DFT results

crystal	space group	system	theory	remark	result
cadmium zinc sulfide (Cd2Zn3S5)	Cm	(010) slab, 5.8 Å film	SevenNet-l3i5 (machine-learned potential)	-	surface energy 0.41 J/m2
O6Se2Ti	P2_1/c	-	MACE-MPA-0 (machine-learned potential)	-	formation energy -1.69 eV/atom
LuSbI6	C2	-	MACE-MPA-0+D3(BJ) (machine-learned potential)	-	formation energy -1.22 eV/atom
intermetallic Pd5Sn (10-10)	R32	6.9 Å film	HSE06	doubtful: it includes the strain energy of another functional's geometry	surface energy 1.48 J/m2
TaW2MoN4	P-6m2	-	vdW-DF2	doubtful: it includes the strain energy of another functional's geometry	formation energy -0.29 eV/atom
In5Ga2PSb6	Cm	neutral Ga-on-In antisite (site 1 of 5), 42-atom cell	PBEsol+D3(BJ)	-	theoretical gap between filled and empty levels 0.000 eV
intermetallic NiIn2 (010)	Fddd	4.7 Å film	r²SCAN	-	surface energy 0.87 J/m2
A15 PdV3	Pm-3n	indium on the vanadium site (In_V), 1 in 24	HSE06	-	density of states within about 0.4 eV of the Fermi level 0.758 states/eV per atom